DFT results

Q: What does r²SCAN+rVV10 give for one Cr atom on free-standing graphene with a divacancy whose 4 rim atoms are replaced by N (where it lands)?
A: The Bader partial charge of chromium is 1.41 e and the minimum Cr–N distance is 1.94 Å.